Calculated properties

compound, space group, system, method, remark, result, experiment
RbFeSe2, C2/c, +0.8% biaxial strain in the (010) plane, hybrid DFT (HSE06), -, theoretical band-gap energy 2.2 eV, -
Cd2Be2S3Se, R3m, under uniaxial strain of -0.5% in the [1-100] direction, MACE-MPA-0 (machine-learned potential), -, cell volume per atom 21 Å³ per atom, -
LaAlO3, Imma, -, hybrid DFT (HSE06), -, theoretical band-gap energy 5.2 eV, LaAlO3 (perovskite): band gap 5.6 eV (d-state bandgap)
Cu2CdSnSe2Te2, Fmm2, -, HSE12s, doubtful, theoretical direct band gap 0.689 eV, -